Computed values

With strained cells' stresses (r²SCAN+rVV10), we obtain for SnTe (space group Pnma) (temperature: 600, bands: hse06, carriers: electrons, doping: 19) a longitudinal modulus, as AMSET was given it of 46 GPa.